DFT results

According to LAK on r2SCAN geometries, an O atom (bonded to 1 In, 1 Ga and 1 Zn; 3.19 Å from the defect) at interstitial H (charge -1; as a hydroxyl; nearest metals Zn at 2.5 Å, Ga at 2.6 Å, Zn at 2.6 Å, Ga at 2.8 Å and In at 2.8 Å) in a-InGaZnO$_4$ (cooling rate 270 K/ps) (remark: such values missed their lab check; a learned potential made the glass; it may ionize in a larger cell; metals trap two of the electrons, and in HSE06 such forms are almost never as stable as charge +1) has a quadrupole coupling C_Q of ¹⁷O of 4.16 MHz.